Relaxed structures from a DFT study of Al on B's site next to B on N's site in BN (P63/mmc); at the measured lattice

They can include metastable forms, forms that only their symmetry keeps from distorting, and reference structures, such as a clean host or a free molecule. Many lattices were held, and may come from another functional. Learned potentials proposed many of the starting structures, and made any amorphous part.

A supercell with the defect (1 Al, 84 B and 83 N atoms, charge -1, net moment 1 μB), relaxed in HSE06:
168
Lattice="-8.764 6.5056 -6.661 -8.764 6.5056 6.661 8.764 6.5056 -6.661" pbc="T T T"
N 0.017 11.659 -11.767
B -1.245 12.371 -11.752
N -1.246 13.814 -11.705
B -6.262 9.364 -8.273
B -3.761 9.35 -8.257
B -1.243 9.35 -8.256
B 1.257 9.365 -8.272
B 3.76 9.367 -8.309
N -5.014 10.089 -8.26
N -2.502 10.082 -8.286
N 0.009 10.089 -8.259
N 2.511 10.089 -8.303
B -5.01 11.528 -8.301
B -2.503 11.518 -8.311
B 0.005 11.529 -8.3
N -3.756 12.25 -8.318
N -1.249 12.25 -8.318
N -6.262 12.254 -8.319
B -6.263 13.697 -8.322
B -3.756 13.691 -8.315
B -1.249 13.691 -8.315
N -5.009 14.416 -8.313
N -2.502 14.413 -8.305
B -5.012 15.859 -8.295
N -6.259 16.59 -8.319
N 6.264 5.144 -5.119
N 3.747 5.154 -5.106
B -7.495 5.86 -5.057
B 2.494 5.86 -5.057
B 5.009 5.865 -5.091
N -6.228 13.809 -5.05
N -9.98 16.011 -5.135
N -7.487 15.987 -5.077
B -8.741 16.721 -5.129
N -6.245 5.135 -5.033
N -3.748 5.132 -5.001
N -1.253 5.132 -5.001
N 1.244 5.135 -5.034
B -4.997 5.856 -5.01
B -2.5 5.856 -4.992
B -0.003 5.856 -5.01
N -7.492 7.298 -5.037
N -4.995 7.297 -5
N -2.5 7.297 -4.981
N -0.005 7.297 -5
N 2.491 7.298 -5.038
N 5.009 7.309 -5.044
B -8.745 8.015 -5.045
B -6.242 8.021 -5.021
B -3.746 8.019 -5.002
B -1.254 8.019 -5.002
B 1.242 8.021 -5.021
B 3.745 8.015 -5.045
B 6.264 8.041 -5.005
N -8.728 9.448 -5.038
N 3.728 9.448 -5.039
N -6.235 9.463 -5.024
N -3.745 9.464 -4.999
N -1.255 9.464 -4.999
N 1.235 9.463 -5.025
B -7.483 10.187 -5.033
B -4.989 10.188 -5.017
B -2.5 10.187 -5.002
B -0.011 10.188 -5.018
B 2.483 10.187 -5.034
N -7.453 11.634 -5.039
N -4.98 11.634 -5.027
N -2.5 11.634 -5.004
N -0.02 11.634 -5.027
B -6.222 12.362 -5.044
B -3.741 12.36 -5.014
B -1.259 12.36 -5.014
N -3.743 13.806 -5.011
N -1.257 13.806 -5.011
B -7.48 14.536 -5.042
B -4.989 14.532 -5.027
B -2.5 14.531 -5.003
N -4.993 15.977 -5.017
B -6.244 16.702 -5.043
B -9.968 10.184 -4.905
B -8.695 12.355 -4.892
N -8.711 13.819 -4.929
N -9.868 11.583 -4.72
B -9.926 14.607 -4.721
Al -11.264 12.342 -3.94
B -11.264 14.253 -3.877
B -11.266 13.769 -2.12
N -11.266 12.2 -1.892
B -2.502 2.862 -1.654
N -7.506 5.749 -1.658
B -7.506 7.192 -1.661
B -5.003 7.198 -1.654
B -0.002 7.197 -1.654
N -8.76 7.911 -1.652
N -6.257 7.919 -1.666
N -3.754 7.921 -1.661
N -1.252 7.921 -1.66
N 1.252 7.919 -1.666
B -6.257 9.364 -1.671
B -3.754 9.366 -1.672
B -1.251 9.366 -1.672
B 1.252 9.364 -1.671
N -7.51 10.084 -1.657
N -5.006 10.089 -1.686
N -2.503 10.09 -1.686
N 0.001 10.089 -1.686
B -12.531 11.511 -1.673
B -10.002 11.511 -1.672
B -5.008 11.535 -1.682
B -2.502 11.534 -1.692
B 0.003 11.534 -1.681
N -6.259 12.256 -1.66
N -3.754 12.258 -1.692
N -1.25 12.258 -1.692
B -3.754 13.704 -1.678
B -1.251 13.704 -1.678
N -5.004 14.426 -1.661
N -2.502 14.427 -1.676
B -0.001 2.861 -1.648
N -3.753 3.584 -1.648
N -1.252 3.584 -1.648
N 1.249 3.583 -1.642
B -6.254 5.028 -1.648
B -3.753 5.031 -1.638
B -1.253 5.031 -1.638
B 1.25 5.027 -1.648
N -5.004 5.752 -1.647
N -2.502 5.753 -1.639
N -0.001 5.752 -1.647
B -2.503 7.199 -1.649
B -11.266 9.349 -1.619
B -8.757 9.354 -1.634
N -12.522 10.069 -1.604
N -10.011 10.069 -1.604
B -15.02 11.533 -1.649
B -7.513 11.533 -1.648
N -13.769 12.251 -1.635
N -8.764 12.251 -1.633
B -13.762 13.714 -1.6
B -8.771 13.714 -1.598
B -6.258 13.704 -1.639
N -15.03 14.425 -1.594
N -12.536 14.428 -1.592
N -9.997 14.428 -1.59
N -7.503 14.425 -1.593
N -3.784 9.506 1.525
B -5.024 10.216 1.531
B -2.5 10.2 1.541
N -6.312 5.128 1.621
B -7.543 5.856 1.616
N -7.536 7.304 1.61
B -8.775 8.027 1.633
B -6.284 8.031 1.618
N -8.772 9.472 1.643
N -6.277 9.482 1.583
B -7.521 10.196 1.618
N -2.5 2.977 1.745
N -5.053 7.314 1.732
N -11.264 9.47 1.665
B -12.512 10.194 1.658
B -10.017 10.194 1.658
B -3.797 3.678 1.756
B -5.069 5.85 1.768
N -3.897 5.078 1.941
B -3.839 8.102 1.94
N -7.51 5.75 5
B -7.51 7.198 5.022
N -8.765 7.92 5
